Computed values

Compound	Symmetry	Case	Functional	Remark	E_surf [J m⁻²]
LaPt2PdSi2	P-3m1	(10-10) surface, 10.9 Å film	hybrid DFT (HSE06)	doubtful: it includes the strain energy of another functional's geometry	1.70
Hf₂Te₃(010)	P2₁/m	9.7 Å film	DFT (PBEsol)	-	0.76
ScPt₂Zn(100)	I-4m2	5.7 Å film	SevenNet-0 (machine-learned potential)	-	1.43
ScAg₃Zn₂(10-10)	P6₃/mmc	7.7 Å film	DFT (r2SCAN)	-	1.21
K2SbBr5	C2	(100) surface, 11.8 Å film	HISS	doubtful: it includes the strain energy of another functional's geometry	0.14
BeHgZnS₃(100)	Imm2	7.4 Å film	DFT (PBEsol)	-	0.41
WFePt₂(110)	P4/mmm	3.8 Å film	r²SCAN+rVV10	doubtful: it includes the strain energy of another functional's geometry	2.83
ZrPt4Pd	Cmcm	(010) surface, 11.9 Å film	DFT (PBEsol)	-	2.47